DFT results

Co interstitial within a freestanding 2H-MoTe2 monolayer | HSE06 (remark: such values missed their lab check) | transition level above valence band (+2/+1) -0.43 eV | transition level below conduction band (+2/+1) 2.00 eV | transition level relative to the vacuum level (+2/+1) -5.65 eV | transition level above valence band (+1/0) 0.38 eV | transition level below conduction band (+1/0) 1.19 eV | transition level relative to the vacuum level (+1/0) -4.83 eV
amorphous In-Zn-O with In:Zn = 2:1, O atom (bonded to 4 In; 3.28 Å from the defect) at an O vacancy holding one H (charge +1; as H on metal; the missing O was bonded to 4 In; nearest metals In at 2.1 Å, In at 2.2 Å, In at 2.6 Å, In at 3.0 Å and In at 3.5 Å) | LAK on r²SCAN geometries (remark: such values missed their lab check; a learned potential made the glass) | quadrupole coupling C_Q of ¹⁷O 1.19 MHz
NbNi3 (Pmmn), at the r2SCAN equilibrium geometry, lattice constants ordered a < c < b | PBEsol + Boltzmann transport with a constant mean free path (remark: the same calculation in r2SCAN missed its lab check; a component's sign depends on the scattering that is assumed; so anisotropic that a polycrystal's value can lie far from the mean) | ordinary weak-field Hall coefficient at 295 K (negative if electron-like) (field along a) 1.87 ×10⁻¹⁰ m³/C | ordinary weak-field Hall coefficient at 295 K (negative if electron-like) (field along b) 3.78 ×10⁻¹⁰ m³/C | ordinary weak-field Hall coefficient at 295 K (negative if electron-like) (field along c) -0.347 ×10⁻¹⁰ m³/C | ordinary weak-field Hall coefficient at 295 K (negative if electron-like) (averaged over directions) 1.77 ×10⁻¹⁰ m³/C
gas-phase dissociative electron attachment e⁻ + FeCpMe(CO) → FeCp(CO)⁻ + CH3 | ωB97M-V//ωB97X-D3(BJ) (remark: not checked against measurements; spin-contaminated) | thermochemical threshold energy at 0 K 1.34 eV
amorphous oxide with a metal composition of In:Ga:Zn = 1:3:2, Zn atom (bonded to 4 O at 1.97 to 2.11 Å), quenched structure 4, no defects | LAK on r²SCAN geometries (remark: such values missed their lab check; a learned potential made the glass; the sign means little, as η is near 1) | quadrupole coupling C_Q of ⁶⁷Zn 15.0 MHz
monoclinic HfO2 (P21/c), In on Hf's site next to S on O's site, charge +3, at a 4-fold site of O, C1 symmetry, atom: the defect's S, with 2 O, 1 In and 2 Hf as neighbours | r2SCAN | on-site force constant (stiffest axis, with all other atoms held) 34.7 eV/Å² | on-site force constant (middle axis, with all other atoms held) 29.3 eV/Å² | on-site force constant (softest axis, with all other atoms held) 12.6 eV/Å²
gas-phase reaction MnCp(CO)2(NCMe) → MnCp(CO)(NCMe) + CO, NCMe: acetonitrile | a collision-limit estimate on ωB97M-V//PBE0-D3(BJ) (remark: not checked against measurements; unsure, as CCSD(T) disagrees) | log10 of an upper bound on the high-pressure rate constant in s⁻¹ (200 °C) 4.1 | log10 of an upper bound on the high-pressure rate constant in s⁻¹ (300 °C) 6.8 | log10 of an upper bound on the high-pressure rate constant in s⁻¹ (400 °C) 8.7
normal-density amorphous SiO2 prepared by bond switching with a single In interstitial, +3 charge state, Fermi level at the middle of the gap, averaged over supercells using the most stable site in each | DD-PBE0 on r²SCAN geometries (remark: not checked against measurements; the glass is a bond-switching model) | solution energy (against a free In atom) 3.11 eV
KNbO3(001) thin-film capacitor (polar tetragonal P4mm phase) with Ir-terminated IrAl(001) electrodes at zero bias (short circuit), 17 cation layers, KO-terminated, CsCl-type IrAl strained to match the film, abrupt interfaces, single domain | LDA on r²SCAN+rVV10 geometries (remark: the same calculation in HSE06 missed its lab check; the electrode is strained by up to 6.1%; sensitive to the k-mesh; carriers spilled into the film in r2SCAN+rVV10, so barriers and fields reflect a pinned band edge, not the interface) | electron barrier (interface that the polarization points away from) 0.33 eV | electron barrier (interface that the polarization points toward) -0.34 eV | hole barrier (interface that the polarization points away from) 1.19 eV | hole barrier (interface that the polarization points toward) 1.85 eV
I/NiAl(110) with 8.7 I atoms nm⁻² adsorbed on the originally clean surface, reaction I(g) → I(surface), 0.92 nm² surface cell | rev-vdW-DF2//r²SCAN+rVV10 (remark: r2SCAN+rVV10 missed its lab check; a rebuilt layer, which a real surface needn't reach) | mean reaction energy (from zero up to this coverage) -2.36 eV
amorphous oxide with a metal composition of In:Ga:Zn = 1:1:4, Zn atom (bonded to 4 O at 1.94 to 2.09 Å) (the lower in coupling of 2 such), quenched structure 3, no defects | LAK on r²SCAN geometries (remark: such values missed their lab check; a learned potential made the glass) | quadrupole coupling C_Q of ⁶⁷Zn 17.8 MHz
SiH2Cl* → SiH2* + Cl* on Mo(110) | rev-vdW-DF2 (remark: this method missed its lab check; the saddle is mainly another motion than the bond's breaking) | activation barrier from the adsorbed reactant 0.46 eV
Si/C co-substituted wurtzite Al0.67Sc0.33N (2.08% of cation sites Si, 2.08% of anion sites C), unstressed, disorder represented by a single Al31Sc16SiCN47 quasirandom cell | r²SCAN+rVV10 (remark: the same calculation in HSE06 missed its lab check) | theoretical band gap (counting any defect levels) 2.88 eV
neutral C atom interacting with a neutral P atom in vacuum, lowest state found, referenced to the free atoms | scalar-relativistic ωB97M-V (remark: not checked against measurements) | interaction energy (0.7 Å apart) 96.00 eV | interaction energy (0.8 Å apart) 61.36 eV | interaction energy (0.9 Å apart) 36.01 eV | interaction energy (1 Å apart) 18.72 eV | interaction energy (1.1 Å apart) 7.668 eV | interaction energy (1.2 Å apart) 1.005 eV
amorphous In-Ga oxide (In:Ga = 1:5), O atom (bonded to 3 Ga at 1.83 to 2.02 Å), defect-free, quenched sample 2 | r²SCAN with semicore states (remark: such values missed their lab check; a learned potential made the glass) | quadrupole coupling C_Q of ¹⁷O 5.30 MHz
second transition state in the aqueous cleavage of the Si-O bond of Si(OH)F2-OSiH3 (a cluster model of SiO2) by H2O2 (keeping its O-O bond), 3 further explicit waters, etchant at 1 mol/L, associative path; at this point: H transfer | B3LYP-D4/C-PCM | Si-O distance (bond to the leaving group) 1.850 Å | magnitude of the imaginary frequency 458 cm-1